Formula	System	Functional	Remark	Base-10 logarithm of the unimolecular rate constant from the adsorbed state in s⁻¹ at 250 °C
(0001)-oriented β-Si$_{3}$N$_{4}$ surface exposing 6.0 Si-H sites/nm² and 6.0 NH sites/nm²	reaction aniline → NHPh* + H* (by N-H scission, opening one of the surface's Si-N bonds), 1.50 nm² cell, gas at 10 Pa	transition-state theory on HSE06-D3(BJ)//r2SCAN+rVV10	r2SCAN+rVV10 missed its lab check on sticking probabilities; with estimated vibrations	-7.1
a-HfO$_{2}$ with a surface OH coverage of 6.7 per nm²	reaction Hf(NMe2)4 → HfC8H24N4(H)* (in which the surface's O-H bond parts, with what it took from the surface in brackets; Hf(NMe2)4 = tetrakis(dimethylamido)hafnium) at a full inhibitor layer of ethanol (bound by EtOH + OH* → C2H5O* + H2O; 5.9 per nm²), 1.19 nm² cell, gas at 10 Pa	transition-state theory on optB88-vdW//r2SCAN+rVV10	not checked against measurements; one patch of a glass that a learned potential made; with estimated vibrations	-13.2